formula	system	theory	remark	result
the reaction MoOF4* → MoOF3* + F* on Mo(110) precovered with 10.7 CO per nm²	1.12 nm² cell	optB88-vdW//rev-vdW-DF2	the same calculation in rev-vdW-DF2 missed its lab check on clean surfaces' barriers; a ligand has nearly left the adsorbed molecule	activation barrier relative to the adsorbed reactant 0.39 eV
dissociative loss of Br from Al(CH3CH(CH2)CH3)2Br* to Al(CH3CH(CH2)CH3)2* + Br* on Al-terminated ZrAl3(110) of D0₂₃ type	-	optB88-vdW//rev-vdW-DF2	the same calculation in rev-vdW-DF2 missed its lab check; a lower path, on which other bonds change too, may exist	activation barrier relative to the adsorbed reactant 0.17 eV; transition-state energy relative to the gas-phase reactant -1.59 eV